Formula  Symmetry  Case  Method  Remark  Result
YPd4Ga8  I4/mmm  -  PET-OMat-S (machine-learned potential)  -  bulk modulus 101 GPa
tetragonal TaNb₄Mn₅  P4/mmm  (110) surface plane, 8.6 Å thick layer  HSE06 hybrid DFT  -  net magnetic moment 0.69 μB/atom
hexagonal Zr₆CuTe₂  P6̄2m  -  DFT (PBEsol)  without LO-TO splitting  highest zone-center phonon frequency 230 cm-1
C15 TiCo2  Fd-3m  K substituting for Ti, 1 in 8  optB86b-vdW  doubtful: it includes the strain energy of another functional's geometry  substitution energy 4.98 eV